DFT results

a-Ga-Zn-O (cation ratio Ga:Zn = 2:1), O atom (neighbours Ga at 1.92 Å (which has 5 O), Ga at 1.94 Å (3 O), Zn at 2.02 Å (4 O), Zn at 2.08 Å (5 O); 2.94 Å from the defect) at an O vacancy holding two H (charge 0; as two H on metals; the missing O was bonded to 2 Ga and 2 Zn; nearest metals Ga at 2.2 Å, Ga at 2.4 Å, Zn at 2.5 Å, Zn at 2.6 Å and Ga at 3.6 Å) | DFT (r2SCAN) (remark: not checked against measurements; a learned potential made the glass; with the core hole its sign may differ) | O 1s XPS binding energy shift (initial-state approximation) referenced to the mean of all O sites in the defect-free film: 0.06 eV | initial-state chemical shift of the O 1s XPS binding energy from the same atom's defect-free value: 1.17 eV
a-In-Zn-O (cation ratio In:Zn = 2:1), O atom (of a hydroxyl; neighbours Zn at 1.96 Å (which has 4 O), Zn at 2.06 Å (4 O), In at 2.24 Å (5 O); H at 0.979 Å; 0.98 Å from the defect) at interstitial H (charge -1; as a hydroxyl; nearest metals Zn at 2.2 Å, In at 2.3 Å, In at 2.4 Å, In at 2.6 Å and Zn at 2.7 Å) | DFT (r2SCAN) (remark: not checked against measurements; a learned potential made the glass; it may ionize in a larger cell; metals trap two of the electrons, and in HSE06 such forms are almost never as stable as charge +1; includes a lasting rearrangement of the glass; without the cell's charged background, about 0.2 eV higher per unit of positive charge; with the core hole its sign may differ) | O 1s XPS binding energy shift (initial-state approximation) referenced to the mean of all O sites in the defect-free film: 1.24 eV | initial-state chemical shift of the O 1s XPS binding energy from the same atom's defect-free value: 0.88 eV
non-crystalline In–Ga–Zn oxide with [In]:[Ga]:[Zn] = 5:1:3, O atom (bonded to 1 Ga and 2 Zn; 2.27 Å from the defect) at an O vacancy (charge +2; the missing O was bonded to 1 In and 3 Zn; nearest metals Zn at 2.2 Å, In at 2.2 Å, Zn at 2.3 Å, Zn at 2.3 Å and In at 2.8 Å) | DFT (r2SCAN) (remark: not checked against measurements; a learned potential made the glass; without the cell's charged background, about 0.2 eV higher per unit of positive charge; with the core hole its sign may differ) | O 1s XPS binding energy shift (initial-state approximation) referenced to the mean of all O sites in the defect-free film: 0.28 eV | initial-state chemical shift of the O 1s XPS binding energy from the same atom's defect-free value: 0.46 eV
a-In-Ga-O (cation ratio In:Ga = 1:2), O atom (bonded to 2 In and 1 Ga; 3.69 Å from the defect) at an O vacancy holding one H (charge -1; as H on metal; the missing O was bonded to 1 In and 3 Ga; nearest metals Ga at 1.4 Å, Ga at 2.0 Å, Ga at 2.3 Å, In at 3.1 Å and Ga at 3.3 Å) | DFT (r2SCAN) (remark: not checked against measurements; a learned potential made the glass; metals trap two of the electrons, and in HSE06 such forms are almost never as stable as charge +1; without the cell's charged background, about 0.2 eV higher per unit of positive charge; with the core hole its sign may differ) | O 1s XPS binding energy shift (initial-state approximation) referenced to the mean of all O sites in the defect-free film: -0.40 eV | initial-state chemical shift of the O 1s XPS binding energy from the same atom's defect-free value: -0.11 eV
non-crystalline In–Ga–Zn oxide with [In]:[Ga]:[Zn] = 3:1:1, O atom (bonded to 1 In, 1 Ga and 2 Zn; to 1 In, 1 Ga and 1 Zn without the defect; 2.96 Å from the defect) at an O vacancy with one H 2.7 Å away (charge -1; as H on metal; the missing O was bonded to 2 In and 1 Ga; the metals nearest to the vacant site are In at 1.5 Å, Ga at 1.7 Å, In at 2.9 Å, Zn at 3.2 Å and In at 3.3 Å) | DFT (r2SCAN) (remark: not checked against measurements; a learned potential made the glass; metals trap two of the electrons, and in HSE06 such forms are almost never as stable as charge +1; includes a lasting rearrangement of the glass; without the cell's charged background, about 0.2 eV higher per unit of positive charge; with the core hole its sign may differ) | O 1s XPS binding energy shift (initial-state approximation) referenced to the mean of all O sites in the defect-free film: -0.06 eV | initial-state chemical shift of the O 1s XPS binding energy from the same atom's defect-free value: -0.22 eV
amorphous In-Ga oxide (In:Ga = 2:1), O atom (neighbours Ga at 1.92 Å (which has 6 O), Ga at 1.97 Å (5 O), In at 2.06 Å (5 O); 2.52 Å from the defect) at an O vacancy (charge 0; the missing O was bonded to 2 In and 1 Ga; nearest metals Ga at 1.5 Å, In at 1.9 Å, In at 2.4 Å, In at 3.2 Å and Ga at 3.3 Å) | DFT (r2SCAN) (remark: not checked against measurements; a learned potential made the glass; with the core hole its sign may differ) | O 1s XPS binding energy shift (initial-state approximation) referenced to the mean of all O sites in the defect-free film: -0.31 eV | initial-state chemical shift of the O 1s XPS binding energy from the same atom's defect-free value: 0.44 eV
amorphous Ga-Zn oxide (Ga:Zn = 5:1), O atom (bonded to 3 Ga; 2.91 Å from the defect) at interstitial H (charge -1; as H on metal; nearest metals Ga at 1.5 Å, Ga at 2.5 Å, Ga at 2.8 Å, Ga at 2.9 Å and Ga at 2.9 Å) | DFT (r2SCAN) (remark: not checked against measurements; a learned potential made the glass; usually not the lowest form at this charge; includes a lasting rearrangement of the glass; without the cell's charged background, about 0.2 eV higher per unit of positive charge; with the core hole its sign may differ) | O 1s XPS binding energy shift (initial-state approximation) referenced to the mean of all O sites in the defect-free film: 0.07 eV | initial-state chemical shift of the O 1s XPS binding energy from the same atom's defect-free value: -0.06 eV
InGaZnO4 in a low-density amorphous state at 4.75 g/cm³, O atom (bonded to 1 In, 1 Ga and 1 Zn; 3.30 Å from the defect) at two interstitial H from a split H2 (charge 0; as one H on metal and a hydroxyl; the metals nearest to either H are Zn at 1.9 Å, In at 1.9 Å, Ga at 2.4 Å, In at 2.5 Å and Zn at 3.2 Å) | DFT (r2SCAN) (remark: not checked against measurements; a learned potential made the glass; with the core hole its sign may differ) | O 1s XPS binding energy shift (initial-state approximation) referenced to the mean of all O sites in the defect-free film: 0.18 eV | initial-state chemical shift of the O 1s XPS binding energy from the same atom's defect-free value: 0.07 eV
non-crystalline In–Ga–Zn oxide with [In]:[Ga]:[Zn] = 1:1:4, O atom (neighbours Zn at 1.97 Å (which has 3 O), Zn at 1.99 Å (4 O), In at 2.12 Å (6 O), Zn at 2.15 Å (4 O); H at 2.24 Å; 2.04 Å from the defect) at an O vacancy with one H 4.2 Å away (charge -1; as H on metal; the missing O was bonded to 4 Zn; the metals nearest to the vacant site are Zn at 1.5 Å, Zn at 1.7 Å, In at 2.1 Å, Zn at 2.7 Å and Zn at 3.3 Å) | DFT (r2SCAN) (remark: not checked against measurements; a learned potential made the glass; it may ionize in a larger cell; metals trap two of the electrons, and in HSE06 such forms are almost never as stable as charge +1; without the cell's charged background, about 0.2 eV higher per unit of positive charge; with the core hole its sign may differ) | O 1s XPS binding energy shift (initial-state approximation) referenced to the mean of all O sites in the defect-free film: -0.45 eV | initial-state chemical shift of the O 1s XPS binding energy from the same atom's defect-free value: -0.74 eV
non-crystalline In–Ga–Zn oxide with [In]:[Ga]:[Zn] = 3:2:1, O atom (of a hydroxyl; neighbours Ga at 1.95 Å (which has 4 O), In at 2.20 Å (5 O), In at 2.35 Å (6 O); H at 0.990 Å; 0.99 Å from the defect) at interstitial H (charge +1; as a hydroxyl; nearest metals Ga at 2.4 Å, In at 2.5 Å, In at 2.8 Å, In at 2.9 Å and In at 3.0 Å) | DFT (r2SCAN) (remark: not checked against measurements; a learned potential made the glass; without the cell's charged background, about 0.2 eV higher per unit of positive charge; with the core hole its sign may differ) | O 1s XPS binding energy shift (initial-state approximation) referenced to the mean of all O sites in the defect-free film: 1.39 eV | initial-state chemical shift of the O 1s XPS binding energy from the same atom's defect-free value: 1.78 eV
amorphous In-Ga-Zn oxide (In:Ga:Zn = 2:1:3), O atom (bonded to 2 In and 2 Zn; 3.80 Å from the defect) at interstitial H (charge -1; as H on metal; nearest metals In at 1.8 Å, Zn at 2.4 Å, Zn at 2.5 Å, In at 2.8 Å and Zn at 3.0 Å) | DFT (r2SCAN) (remark: not checked against measurements; a learned potential made the glass; usually not the lowest form at this charge; without the cell's charged background, about 0.2 eV higher per unit of positive charge; with the core hole its sign may differ) | O 1s XPS binding energy shift (initial-state approximation) referenced to the mean of all O sites in the defect-free film: -0.36 eV | initial-state chemical shift of the O 1s XPS binding energy from the same atom's defect-free value: -0.06 eV
a-In-Zn-O (cation ratio In:Zn = 1:2), O atom (bonded to 2 In and 2 Zn; 2.86 Å from the defect) at an O vacancy holding two H (charge +2; as one H on metal and a hydroxyl; the missing O was bonded to 2 In and 2 Zn; nearest metals Zn at 1.9 Å, In at 2.4 Å, Zn at 2.7 Å, In at 2.7 Å and Zn at 3.1 Å) | DFT (r2SCAN) (remark: not checked against measurements; a learned potential made the glass; without the cell's charged background, about 0.2 eV higher per unit of positive charge; with the core hole its sign may differ) | O 1s XPS binding energy shift (initial-state approximation) referenced to the mean of all O sites in the defect-free film: 0.17 eV | initial-state chemical shift of the O 1s XPS binding energy from the same atom's defect-free value: 0.39 eV